Computed values

* Na3Cl2I (space group P-3m1): LDA ΔHf -1.81 eV atom⁻¹
* WTeMo2O12 (space group #107): PBE ΔHf -1.69 eV atom⁻¹